Computed values

r2SCAN with HSE06 band edges predicts that Ir3Ni on amorphous ZrO2 (remark: a learned potential made the glass; doubtful) has an EF − Ev at the interface of 3.143 eV.
r2SCAN+rVV10 predicts that InSe (0001) (P63/mmc) on a rhombohedral MoS2 (0001) substrate has a work per unit area to separate the interface into two free surfaces of 0.24 J m⁻², a shortest nearest-neighbor distance across the interface of 3.38 Å and a dipole-induced potential shift at the interface of 0.03 eV.